Computed values

## Mo6AlGe [Pm-3]
r²SCAN results
shear modulus G: 133 GPa
tensile modulus: 337 GPa
Poisson ratio: 0.27
density: 9.30 g/cm^3
bulk modulus: 244 GPa
universal anisotropy factor AU: 0.17

## tetragonal FeCoGa2 [P4/mmm, #123]
r²SCAN results
shear modulus G: 46.7 GPa
tensile modulus: 128 GPa
Poisson ratio: 0.37
density: 8.75 g/cm^3
bulk modulus: 160 GPa
universal anisotropy factor AU: 23

## tetragonal Zr4NiCu [P4/mcc, #124]
r²SCAN results
shear modulus G: 15.6 GPa
tensile modulus: 44.7 GPa
Poisson ratio: 0.44
density: 7.22 g/cm^3
bulk modulus: 116 GPa
universal anisotropy factor AU: 2.2

## tetragonal WFe5Al4 [P4/mmm, #123]
r²SCAN results
shear modulus G: 92.0 GPa
tensile modulus: 226 GPa
Poisson ratio: 0.23
density: 7.48 g/cm^3
bulk modulus: 138 GPa
universal anisotropy factor AU: 0.99

## tetragonal Pd2Zn2In [P4/mbm, #127]
r²SCAN results
shear modulus G: 33.3 GPa
tensile modulus: 91.4 GPa
Poisson ratio: 0.37
density: 9.45 g/cm^3
bulk modulus: 116 GPa
universal anisotropy factor AU: 0.93

## rhombohedral BiNi2SnO6 [R3, #146]
r2SCAN+U results
shear modulus G: 72.7 GPa
tensile modulus: 189 GPa
Poisson ratio: 0.30
density: 7.67 g/cm^3
bulk modulus: 157 GPa
universal anisotropy factor AU: 0.15

## In3BiTe [P21/m]
r2SCAN+rVV10 results
shear modulus G: 15.7 GPa
tensile modulus: 38.4 GPa
Poisson ratio: 0.22
density: 7.10 g/cm^3
bulk modulus: 22.6 GPa
universal anisotropy factor AU: 0.44

## hexagonal Hf2BiAs [P63/mmc, #194]
r²SCAN results
shear modulus G: 59.8 GPa
tensile modulus: 153 GPa
Poisson ratio: 0.28
density: 11.9 g/cm^3
bulk modulus: 113 GPa
universal anisotropy factor AU: 1.0

## trigonal GaCr3S6 [P3m1, #156]
r²SCAN results
shear modulus G: 41.2 GPa
tensile modulus: 105 GPa
Poisson ratio: 0.27
density: 3.76 g/cm^3
bulk modulus: 75.9 GPa
universal anisotropy factor AU: 0.23

## orthorhombic Cu2SnS3 [Cmc21, #36]
r²SCAN results
shear modulus G: 29.5 GPa
tensile modulus: 78.1 GPa
Poisson ratio: 0.32
density: 4.73 g/cm^3
bulk modulus: 73.6 GPa
universal anisotropy factor AU: 0.33
expt.: Cu2SnS3 (cubic, F-43m): density = 4.69 g/cm³ (X-ray density from lattice parameters)

## SrNb4O6 [P4/mmm]
r²SCAN results
shear modulus G: 114 GPa
tensile modulus: 288 GPa
Poisson ratio: 0.26
density: 6.54 g/cm^3
bulk modulus: 200 GPa
universal anisotropy factor AU: 0.53

## Ba5Zn6 [Cmmm]
r²SCAN results
shear modulus G: 5.8 GPa
tensile modulus: 16.1 GPa
Poisson ratio: 0.38
density: 4.90 g/cm^3
bulk modulus: 21.1 GPa
universal anisotropy factor AU: 1.4

## orthorhombic Mg6Pd5In [Immm, #71]
r²SCAN results
shear modulus G: 29.4 GPa
tensile modulus: 79.7 GPa
Poisson ratio: 0.36
density: 6.60 g/cm^3
bulk modulus: 91.7 GPa
universal anisotropy factor AU: 5.4

## Zr2PdPtCu2In2 [P-4m2]
r²SCAN results
shear modulus G: 40.9 GPa
tensile modulus: 112 GPa
Poisson ratio: 0.37
density: 10.2 g/cm^3
bulk modulus: 147 GPa
universal anisotropy factor AU: 2.6

## hexagonal Y2PdAs2 [P63mc, #186]
r²SCAN results
shear modulus G: 44.0 GPa
tensile modulus: 114 GPa
Poisson ratio: 0.30
density: 6.55 g/cm^3
bulk modulus: 88.9 GPa
universal anisotropy factor AU: 0.37

## KAuBr2Cl2 [C2/c]
r2SCAN+rVV10 results
shear modulus G: 6.7 GPa
tensile modulus: 17.6 GPa
Poisson ratio: 0.32
density: 4.54 g/cm^3
bulk modulus: 16.7 GPa
universal anisotropy factor AU: 3.2

## Hf5In [P-62m]
r²SCAN results
shear modulus G: 63.2 GPa
tensile modulus: 159 GPa
Poisson ratio: 0.26
density: 12.6 g/cm^3
bulk modulus: 111 GPa
universal anisotropy factor AU: 0.00

## cubic ZrO2 [Fm-3m, #225]
r²SCAN results
shear modulus G: 116 GPa
tensile modulus: 302 GPa
Poisson ratio: 0.30
density: 6.21 g/cm^3
bulk modulus: 257 GPa
universal anisotropy factor AU: 1.9
expt.: Young's modulus = 210 GPa (cubic), Poisson's ratio = 0.31 (cubic, 298 K), density = 5.89 g/cm³ (cubic, single crystal, synthetic gem cubic zirconia); ZrO2 (cubic, Fm-3m): bulk modulus = 239 GPa (film, nanostructure, nanocrystalline, 5-10 nm grains, stabilizer-free, derived from indentation, nanoindentation); ZrO2 (monoclinic, P21/c): shear modulus = 96.5 GPa

## half-Heusler HfNiSn [F-43m]
r²SCAN results
shear modulus G: 86.5 GPa
tensile modulus: 215 GPa
Poisson ratio: 0.24
density: 10.5 g/cm^3
bulk modulus: 138 GPa
universal anisotropy factor AU: 0.03
expt.: shear modulus = 65.9 GPa (half-Heusler, isotropic polycrystal, printed as c44, RUS), Young's modulus = 161.1 GPa (half-Heusler, polycrystal, hot-pressed, RUS), Poisson's ratio = 0.223 (half-Heusler, polycrystal, hot-pressed), density = 10.5 g/cm³ (AgAsMg type, powder, X-ray density)

## rhombohedral Na4RuH6 [R-3c, #167]
r²SCAN results
shear modulus G: 18.7 GPa
tensile modulus: 44.7 GPa
Poisson ratio: 0.19
density: 2.49 g/cm^3
bulk modulus: 24.2 GPa
universal anisotropy factor AU: 1.3

## monoclinic AgAlGe2O6 [C2/c, #15]
r²SCAN results
shear modulus G: 23.8 GPa
tensile modulus: 62.6 GPa
Poisson ratio: 0.32
density: 4.54 g/cm^3
bulk modulus: 46.7 GPa
universal anisotropy factor AU: 2.0

## Mg2HfRh3 [P-3m1]
r²SCAN results
shear modulus G: 74.3 GPa
tensile modulus: 192 GPa
Poisson ratio: 0.29
density: 9.55 g/cm^3
bulk modulus: 153 GPa
universal anisotropy factor AU: 0.02

## tetragonal Mg8Ni [I4/mmm, #139]
r²SCAN results
shear modulus G: 19.9 GPa
tensile modulus: 51.7 GPa
Poisson ratio: 0.30
density: 2.31 g/cm^3
bulk modulus: 42.0 GPa
universal anisotropy factor AU: 15

## orthorhombic CuCrHfSe4 [Imma, #74]
r²SCAN results
shear modulus G: 32.8 GPa
tensile modulus: 86.2 GPa
Poisson ratio: 0.31
density: 6.66 g/cm^3
bulk modulus: 76.6 GPa
universal anisotropy factor AU: 0.25